r2SCAN+SOC predicts that the (100) facet of gold thallium sulfide (AuTlS2) in P4/mbm (3.7 Å film) has a surface energy γ of 0.22 J m⁻².
r2SCAN meta-GGA gives the (010) facet of intermetallic SrAg2GaSn in Imm2 (6.7 Å film) (remark: doubtful) a DOS near E_F (about ±0.2 eV) of 0.410 states/eV per atom.
HSE06+D3 gives WMoS3Te in Pm a theoretical min. direct gap of 1.790 eV.
HSE06 hybrid DFT gives the (110) facet of Pb3Sn2SeTe4 in I4/mmm (6.3 Å film) a theoretical band gap of 1.00 eV.
DFT-LDA gives A15 Nb3Al in Pm-3n a DOS near E_F (about ±0.4 eV) of 1.287 states/eV per atom.
r2SCAN meta-GGA predicts that the (100) facet of In4GaAs2Sb3 in Imm2 (6.7 Å film) has a theoretical min. direct gap of 0.701 eV.
r2SCAN+SOC gives intermetallic YRhGa in Pnma (remark: doubtful: it includes the strain energy of another functional's geometry) an enthalpy of formation of -0.95 eV atom⁻¹.
r2SCAN+D3(BJ) gives a Ge-for-Ga substitution (Ge(Ga)) (next to 1 Ga and 3 Se) in InGa3Se2S2 in P-3m1 (1 in 18) (remark: doubtful) a theoretical largest eigenvalue gap in the neighborhood of the Fermi level of 0.965 eV.
DFT (PBEsol) predicts that intermetallic PtNi3Cu2Al4 in P3m1 has a lowest zone-center optical phonon frequency (negative if imaginary) of 74.73 cm^-1.
CAM-B3LYP predicts that InAl4As4Sb in Cm has a theoretical band gap of 3.88 eV.
HSE06 hybrid DFT predicts that the (100) surface of RbK2OsO4 in I-4m2 (12.7 Å film) (remark: doubtful: it includes the strain energy of another functional's geometry) has a surface energy γ of 0.26 J m⁻².
DFT-LDA predicts that MgHg4SeTe4 in Imm2 has a theoretical gap between the highest occupied and lowest unoccupied levels of 0.000 eV.